Simulation summary

rhombohedral Mn2S3 in R-3 | r²SCAN | cell volume per atom 18.4 Å^3/atom
tetragonal PdZrHf in P4/mmm | r²SCAN | principal EFG component Vzz at the Hf site 9.95 ×10²¹ V/m² | ηQ(Hf) 0.00 | magnitude of the Hf quadrupole coupling constant 811 MHz | highest nuclear quadrupole resonance frequency of hafnium 174 MHz | principal EFG component Vzz at the Zr site 2.89 ×10²¹ V/m² | ηQ(Zr) 0.00
tetragonal Al2Ir3Mg in P4/mmm | r²SCAN | G 128 GPa | elastic modulus 319 GPa | negative ratio of transverse to axial strain 0.25 | crystallographic density Dx 13.1 g/cm³ | bulk modulus −V(∂P/∂V) 211 GPa | universal elastic anisotropy index 0.03
tetragonal AlInCu2Te4 in I-4 | r2SCAN+rVV10 | mean net atomic charge of Cu from Bader analysis 0.21 e | mean net atomic charge of In from Bader analysis 0.80 e | mean net atomic charge of Al from Bader analysis 1.96 e | mean net atomic charge of Te from Bader analysis -0.80 e